First-principles data

Within HSE, Ge-site vanadium in argutite (GeO₂) (charge 0, spin 1/2, about D2h symmetry, nucleus: O with 2 Ge at 1.88 Å and 1 V at 1.92 Å, 1.92 Å from the atom with the most spin, mean of 2 alike) is found to have a ¹⁷O A_iso of 4.48 MHz, an anisotropic ¹⁷O hyperfine coupling constant b (A∥ = a + 2b) of 0.80 MHz, a ¹⁷O quadrupolar coupling constant CQ of 6.21 MHz, an EFG asymmetry parameter η of 0.23, a Voronoi spin population of the atom of -0.013 electrons and a s-projected spin magnetization within the atom's PAW sphere of -0.001 electrons.
Zr-site Hg in monoclinic ZrO₂ (charge -1, spin 1/2, about C1 symmetry, nucleus: O with 2 Zr at 2.01 to 2.10 Å and 1 Hg at 2.12 Å, 2.69 Å from the atom with the most spin) was studied in PBEsol on HSE06 geometries (remark: this charge is never the stable one), where its ¹⁷O A_iso equals -38.9 MHz, its anisotropic ¹⁷O hyperfine coupling constant b (A∥ = a + 2b) equals -28.7 MHz, its ¹⁷O quadrupolar coupling constant CQ equals -5.12 MHz and its Voronoi spin population of the atom equals 0.179 electrons.
Within DD-PBE0 on HSE06 geometries, Mg on Al's site next to Zn on Al's site in α-Al2O3 (space group R-3c) (charge 0, spin 1, about C1 symmetry, nucleus: O with 2 Al at 1.84 to 1.94 Å, 1 Zn at 1.93 Å and 1 Mg at 2.06 Å, 2.92 Å from the atom with the most spin) is found to have a ¹⁷O A_iso of -16.2 MHz, an anisotropic ¹⁷O hyperfine coupling constant b (A∥ = a + 2b) of -32.3 MHz, a ¹⁷O quadrupolar coupling constant CQ of -9.02 MHz and a Voronoi spin population of the atom of 0.394 electrons.
Ti-site Mn in tetragonal TiSrO₃ (space group I4/mcm) (charge -1, spin 2, about C1 symmetry, nucleus: O with 1 Ti at 1.93 Å, 1 Mn at 1.94 Å and 4 Sr at 2.71 to 2.79 Å, 1.94 Å from the atom with the most spin) was studied in r2SCAN on HSE06 geometries (remark: some of the distortion may be the host's own; in a test radical the isotropic part was over 25% off the all-electron value), where its ¹⁷O A_iso equals -1.11 MHz and its anisotropic ¹⁷O hyperfine coupling constant b (A∥ = a + 2b) equals 1.45 MHz.
Ga-site Zn next to interstitial Li in beta-Ga₂O₃ (charge +2, spin 1, on the Ga site with 4 O at a mean 1.84 Å, about Cs symmetry, nucleus: O with 3 Ga at 1.86 to 1.99 Å, 2.43 Å from the atom with the most spin, mean of 2 alike) was studied in DD-PBE0 on HSE06 geometries, where its ¹⁷O A_iso equals -22.3 MHz, its anisotropic ¹⁷O hyperfine coupling constant b (A∥ = a + 2b) equals -14.4 MHz, its ¹⁷O quadrupolar coupling constant CQ equals 2.65 MHz and its Voronoi spin population of the atom equals 0.165 electrons.
Within r2SCAN on HSE06 geometries, Co on Ti's site in rutile TiO2 (space group P42/mnm) (charge -1, spin 2, about D2h symmetry, nucleus: O with 3 Ti at 1.94 to 1.99 Å, 4.5 Å from the atom with the most spin, mean of 2 alike) (remark: the ground state is unsure; in a test radical the isotropic part was over 25% off the all-electron value) is found to have a ¹⁷O A_iso of -0.53 MHz and an anisotropic ¹⁷O hyperfine coupling constant b (A∥ = a + 2b) of -0.25 MHz.
Within DD-PBE0 on HSE06 geometries, Hf-site In in ferroelectric orthorhombic HfO₂ (charge -2, spin 1/2, about C1 symmetry, nucleus: O with 3 Hf at 2.09 to 2.20 Å and 1 In at 2.41 Å, 2.41 Å from the atom with the most spin) (remark: this charge is never the stable one; the electron may be partly the host's own) is found to have a ¹⁷O A_iso of -40.9 MHz, an anisotropic ¹⁷O hyperfine coupling constant b (A∥ = a + 2b) of -3.05 MHz, a ¹⁷O quadrupolar coupling constant CQ of -1.18 MHz and a Voronoi spin population of the atom of 0.035 electrons.
Within r2SCAN on HSE06 geometries, Si-site Ti next to interstitial O in 4H-SiC (space group P6₃mc) (4H polytype, charge -1, spin 1/2, on the quasi-cubic site of Si, about Cs symmetry, nucleus: O with 1 C at 1.40 Å, 1 Si at 1.62 Å and 1 Ti at 1.95 Å, part of the defect, 1.95 Å from the atom with the most spin) (remark: this charge is never the stable one; sensitive to the k-mesh; in a test radical the isotropic part was over 25% off the all-electron value) is found to have a ¹⁷O A_iso of -21.9 MHz and an anisotropic ¹⁷O hyperfine coupling constant b (A∥ = a + 2b) of -0.78 MHz.
Within HSE, Si-site Sc in sinoite (Si₂N₂O) (charge +1, spin 1, about C1 symmetry, nucleus: O with 2 Si at 1.61 to 1.64 Å, 2.64 Å from the atom with the most spin) is found to have a ¹⁷O A_iso of -6.11 MHz, an anisotropic ¹⁷O hyperfine coupling constant b (A∥ = a + 2b) of -2.39 MHz, a ¹⁷O quadrupolar coupling constant CQ of -5.22 MHz, an EFG asymmetry parameter η of 0.21, a Voronoi spin population of the atom of 0.025 electrons and a s-projected spin magnetization within the atom's PAW sphere of 0.002 electrons.
Within r2SCAN on HSE06 geometries, O-site F next to Zr-site Y in ZrHfO₄ (space group Pc) (polar orthorhombic phase, Hf and Zr in alternate (001) planes, charge +1, spin 1/2, on the O site with 1 Hf and 2 Zr at a mean 2.11 Å, about C1 symmetry, nucleus: O with 2 Hf at 2.12 to 2.17 Å, 1 Y at 2.37 Å and 1 O at 2.39 Å, with the most spin) (remark: a lower, rearranged state exists; in a test radical the isotropic part was over 25% off the all-electron value) is found to have a ¹⁷O A_iso of -78.8 MHz and an anisotropic ¹⁷O hyperfine coupling constant b (A∥ = a + 2b) of -90.6 MHz.
Tc on Zn's site in wurtzite ZnO (space group P63mc) (charge +3, spin 1, about C3v symmetry, nucleus: O with 1 Tc at 1.83 Å and 3 Zn at 2.13 to 2.24 Å, 1.83 Å from the atom with the most spin, mean of 3 alike) was studied in DD-PBE0 on HSE06 geometries, where its ¹⁷O A_iso equals -2.90 MHz, its anisotropic ¹⁷O hyperfine coupling constant b (A∥ = a + 2b) equals -8.81 MHz, its ¹⁷O quadrupolar coupling constant CQ equals 4.07 MHz and its Voronoi spin population of the atom equals 0.086 electrons.
In-site Ge next to In-site Mg in bixbyite In₂O₃ (space group Ia-3) (charge +1, spin 1/2, on the In site with 6 O at a mean 2.18 Å and the In site with 6 O at a mean 2.19 Å, about C1 symmetry, nucleus: O with 1 Mg at 2.09 Å and 3 In at 2.21 to 2.23 Å, 2.53 Å from the atom with the most spin) was studied in DD-PBE0 on HSE06 geometries (remark: a lower, rearranged state exists), where its ¹⁷O A_iso equals -29.4 MHz, its anisotropic ¹⁷O hyperfine coupling constant b (A∥ = a + 2b) equals -25.3 MHz, its ¹⁷O quadrupolar coupling constant CQ equals -1.92 MHz and its Voronoi spin population of the atom equals 0.150 electrons.
Mg-site Zr in rock-salt MgO (charge 0, spin 1, about D4h symmetry, nucleus: O with 6 Mg at 2.09 to 2.11 Å, 4.71 Å from the atom with the most spin, mean of 8 alike) was studied in PBEsol on HSE06 geometries (remark: a mean over unlike nuclei or directions), where its ¹⁷O A_iso equals -3.92 MHz, its anisotropic ¹⁷O hyperfine coupling constant b (A∥ = a + 2b) equals -0.13 MHz, its ¹⁷O quadrupolar coupling constant CQ equals 0.15 MHz and its Voronoi spin population of the atom equals 0.002 electrons.
Within DD-PBE0 on HSE06 geometries, Y-site Cu in cubic Y₂O₃ (space group Ia-3) (charge +2, spin 1, on the Y site with 6 O at a mean 2.28 Å, about C1 symmetry, nucleus: O with 4 Y at 2.18 to 2.39 Å, 2.76 Å from the atom with the most spin) (remark: a lower, rearranged state exists) is found to have a ¹⁷O A_iso of -8.45 MHz, an anisotropic ¹⁷O hyperfine coupling constant b (A∥ = a + 2b) of -6.79 MHz, a ¹⁷O quadrupolar coupling constant CQ of -1.22 MHz and a Voronoi spin population of the atom of 0.087 electrons.
Ga-site Tc in ZnGaInO₄ (space group P2/m) (Ga and Zn ordered in rows, charge 0, spin 2, about Cs symmetry, nucleus: O with 1 Ga at 1.84 Å, 1 Zn at 1.99 Å and 1 Tc at 2.03 Å, 2.03 Å from the atom with the most spin, mean of 2 alike) was studied in PBEsol on HSE06 geometries, where its ¹⁷O A_iso equals -9.13 MHz, its anisotropic ¹⁷O hyperfine coupling constant b (A∥ = a + 2b) equals 1.16 MHz, its ¹⁷O quadrupolar coupling constant CQ equals 3.85 MHz and its Voronoi spin population of the atom equals 0.166 electrons.
Si-site Ga next to interstitial Cu in α-quartz SiO₂ (charge +1, spin 1/2, about C1 symmetry, nucleus: O with 2 Si at 1.68 Å and 1 Cu at 1.93 Å, 1.93 Å from the atom with the most spin) was studied in HSE, where its ¹⁷O A_iso equals -25.0 MHz, its anisotropic ¹⁷O hyperfine coupling constant b (A∥ = a + 2b) equals -6.88 MHz, its ¹⁷O quadrupolar coupling constant CQ equals 5.16 MHz, its EFG asymmetry parameter η equals 0.62, its Voronoi spin population of the atom equals 0.034 electrons and its s-projected spin magnetization within the atom's PAW sphere equals 0.003 electrons.